Calculated properties

r2SCAN+DMFT at 600 K with a fixed double counting, paramagnetic, with an assumed rate for phonons run on Hf2Co3Ni [R-3m], double counting: fixed, bands: r2scan, kelvin: 600 (remark: with mostly assumed scattering) finished: resistivity at 600 K by DMFT = 52 μΩ cm, Seebeck coefficient at 600 K by DMFT = -25 μV/K
r2SCAN+DMFT at 600 K with a fixed double counting, paramagnetic, with an assumed rate for phonons run on V2Co3Sn2 [I4/mmm] (remark: with mostly assumed scattering) finished: resistivity at 600 K by DMFT = 87 μΩ cm
r2SCAN+DMFT at 600 K with a fixed double counting, paramagnetic, with an assumed rate for phonons run on KMn4As3 [P4/mmm], double counting: fixed, bands: r2scan, kelvin: 600 finished: resistivity at 600 K by DMFT = 825 μΩ cm, paramagnet's Seebeck coefficient at 600 K by DMFT = 0.0 μV/K
r2SCAN+DMFT at 600 K with a fixed double counting, paramagnetic, with an assumed rate for phonons run on FePt3Be2 [P4/mmm] finished: resistivity at 600 K by DMFT = 96 μΩ cm, paramagnet's Seebeck coefficient at 600 K by DMFT = 10 μV/K
r2SCAN+DMFT at 600 K with a fixed double counting, paramagnetic, with an assumed rate for phonons run on Co5Pt4 [I4/mmm] finished: resistivity at 600 K by DMFT = 29 μΩ cm
r2SCAN+DMFT at 600 K with a fixed double counting, paramagnetic, with an assumed rate for phonons run on YMnGa [P-62m] finished: resistivity at 600 K by DMFT = 267 μΩ cm, paramagnet's Seebeck coefficient at 600 K by DMFT = 8 μV/K
r2SCAN+DMFT at 600 K with a fixed double counting, paramagnetic, with an assumed rate for phonons run on MnGaN2 [Pna21], double counting: fixed, bands: r2scan, kelvin: 600 finished: resistivity at 600 K by DMFT = 364 μΩ cm, paramagnet's Seebeck coefficient at 600 K by DMFT = -7 μV/K
r2SCAN+DMFT at 600 K, paramagnetic, with an assumed rate for phonons run on SrRuO3 [Cmcm] finished: resistivity at 600 K by DMFT = 3952 μΩ cm, Seebeck coefficient at 600 K by DMFT = 51 μV/K
r2SCAN+DMFT at 600 K with a fixed double counting, paramagnetic, with an assumed rate for phonons run on tetragonal Fe2B [I4/mcm] finished: resistivity at 600 K by DMFT = 68 μΩ cm
r2SCAN+DMFT at 600 K with a fixed double counting, paramagnetic, with an assumed rate for phonons run on hexagonal FeSn, double counting: fixed, bands: r2scan, kelvin: 600 finished: resistivity at 600 K by DMFT = 159 μΩ cm
r2SCAN+DMFT at 600 K with a fixed double counting, paramagnetic, with an assumed rate for phonons run on Ta6WMnFe8Sb8 [F-43m], double counting: fixed, bands: r2scan, kelvin: 600 finished: resistivity at 600 K by DMFT = 2217 μΩ cm, paramagnet's Seebeck coefficient at 600 K by DMFT = -37 μV/K
r2SCAN+DMFT at 600 K with a fixed double counting, paramagnetic, with an assumed rate for phonons run on TiTa4Fe6Sb5 [I-4], double counting: fixed, bands: r2scan, kelvin: 600 finished: resistivity at 600 K by DMFT = 3108 μΩ cm
r2SCAN+DMFT at 600 K with a fixed double counting, paramagnetic, with an assumed rate for phonons run on Mg2Fe3GeSi2N8 [P1] finished: resistivity at 600 K by DMFT = 2452 μΩ cm, paramagnet's Seebeck coefficient at 600 K by DMFT = -20 μV/K
r2SCAN+DMFT at 600 K with a fixed double counting, paramagnetic, with an assumed rate for phonons run on MnCoGa2 [Pnma], double counting: fixed, bands: r2scan, kelvin: 600 finished: resistivity at 600 K by DMFT = 212 μΩ cm, Seebeck coefficient at 600 K by DMFT = 4 μV/K
r2SCAN+DMFT at 600 K with a fixed double counting, paramagnetic, with an assumed rate for phonons run on Fe2ZnAl3 [C2], double counting: fixed, bands: r2scan, kelvin: 600 finished: resistivity at 600 K by DMFT = 125 μΩ cm, Seebeck coefficient at 600 K by DMFT = -14 μV/K
r2SCAN+DMFT at 600 K with a fixed double counting, paramagnetic, with an assumed rate for phonons run on Mn2NiGa2B2 [P2/m], double counting: fixed, bands: r2scan, kelvin: 600 finished: resistivity at 600 K by DMFT = 177 μΩ cm
r2SCAN+DMFT at 600 K with a fixed double counting, paramagnetic, with an assumed rate for phonons run on orthorhombic Co2P (remark: with mostly assumed scattering) finished: resistivity at 600 K by DMFT = 116 μΩ cm, Seebeck coefficient at 600 K by DMFT = -37 μV/K
r2SCAN+DMFT at 600 K with a fixed double counting, paramagnetic, with an assumed rate for phonons run on CoGa [R-3] finished: resistivity at 600 K by DMFT = 121 μΩ cm
r2SCAN+DMFT at 600 K with a fixed double counting, paramagnetic, with an assumed rate for phonons run on LaMnB4 [Cmmm], double counting: fixed, bands: r2scan, kelvin: 600 (remark: with mostly assumed scattering) finished: resistivity at 600 K by DMFT = 176 μΩ cm
r2SCAN+DMFT at 600 K, paramagnetic, with an assumed rate for phonons run on Sr8LaHf3V6O27 [P-31m], double counting: following, bands: r2scan, kelvin: 600 (remark: with mostly assumed scattering) finished: resistivity at 600 K by DMFT = 272 μΩ cm
r2SCAN+DMFT at 600 K, paramagnetic, with an assumed rate for phonons run on Ba4MnNb3O12 [Im-3m], double counting: following, bands: r2scan, kelvin: 600 finished: resistivity at 600 K by DMFT = 397 μΩ cm, Seebeck coefficient at 600 K by DMFT = -10 μV/K
r2SCAN+DMFT at 600 K with a fixed double counting, paramagnetic, with an assumed rate for phonons run on Mg2MnCu3Sb3 [Imm2], double counting: fixed, bands: r2scan, kelvin: 600 finished: resistivity at 600 K by DMFT = 311 μΩ cm